Computed values

According to DFT-r2SCAN, Ba2Au4In3Ge [P-4m2, tetragonal] has a width of the hyperbolic region of 0.00 eV and an avg. Im ε_inter for λ from 800 to 2500 nm of 42.